{"formula": "HgPbSSe", "sg": "P2/m, #10", "case": "under 6 GPa", "xc": "PBEsol", "remark": "doubtful: the reference from which the result counts may be unsound", "change in volume [%]": -33.39}